[SevenNet-l3i5 (machine-learned potential)] WTi5ZrN7 (R3m): formation energy = -1.5 eV per atom
[PBEsol] TlSe-type GaInSe2, I4/mcm symmetry prior to optimization: volume = 25 Å³ per atom
[r2SCAN] Ga5InSb3As3 (Pmm2, orthorhombic): shear modulus (Hill average) = 34.95 GPa, Young's modulus (Hill average) = 87.22 GPa, Poisson's ratio (Hill average) = 0.248, Vickers hardness (empirical estimate) = 5.278 GPa, longitudinal speed of sound in a polycrystal = 4.368 km/s, transverse speed of sound in a polycrystal = 2.529 km/s
[MACE-MPA-0 (machine-learned potential)] WNb5HfN7 (I4mm, tetragonal): volume = 11 Å³ per atom
[PET-MAD-S 1.6 (machine-learned potential)] Pt2Nb3 (I4/mmm, tetragonal): elastic constant C44 = 60.46 GPa, Poisson's ratio (Hill average) = 0.384, longitudinal speed of sound in a polycrystal = 4.199 km/s, transverse speed of sound in a polycrystal = 1.821 km/s, elastic Debye temperature = 237.3 K
[PBEsol] CdCsAs3O6 (R3, rhombohedral): static dielectric constant = 9
[r2SCAN+D3(BJ)] nevskite (bismuth monoselenide), uniaxial strain ε = -1.5% along [1-100]: calculated band gap = 0.0 eV
[GW (G0W0 from r2SCAN)] cyclooctasulfur oxide (S8O) (Pca21, orthorhombic), under 8 GPa: calculated smallest direct gap = 2.913 eV
[HSE06] HfPdCu (I4mm), -1.5% biaxial strain in the (110) plane: density of states within about 0.2 eV of the Fermi level = 0.280 states/eV per atom, mean Fermi velocity = 6.613 10⁵ m/s, energy relative to the unstrained cell = 8.327 meV/atom, mean in-plane stress, positive in tension = -5.772 GPa
[HSE06] Mg2CdZn2Se5 (I-4m2), +3.6% uniaxial strain along [100], other dimensions held: calculated smallest direct gap = 2.340 eV, energy relative to the unstrained cell = 8.333 meV/atom, uniaxial stress, positive in tension = 2.981 GPa
[r2SCAN] MgHF (Cmmm, orthorhombic): calculated band gap = 4.9 eV
[TPSS] dilithium disulfide (LiS) (P63/mmc, hexagonal), +1.5% equibiaxial strain in (0001): mean electron effective mass = 0.54 electron masses